Cr₂InGaO₆ [Pm] | GGA-PBEsol (remark: doubtful: the cells may differ in a second way, such as a distortion that only some of them made, so their differences needn't come from the stated change; without LO-TO splitting) | highest phonon wavenumber at q = 0 (without LO–TO splitting) 699 cm-1
SrCaPtZn [F4̄3m] | PET-MAD-S 1.6 (machine-learned potential) (remark: without LO-TO splitting) | highest phonon wavenumber at q = 0 (without LO–TO splitting) 182 cm-1
Ga₃B₄P₇ [I4̄m2], -1% isotropic strain within the (100) plane | r²SCAN (remark: without LO-TO splitting) | highest phonon wavenumber at q = 0 (without LO–TO splitting) 729 cm-1
KPbIrH₆ [P3m1] | GGA-PBEsol (remark: without LO-TO splitting) | highest phonon wavenumber at q = 0 (without LO–TO splitting) 2019 cm-1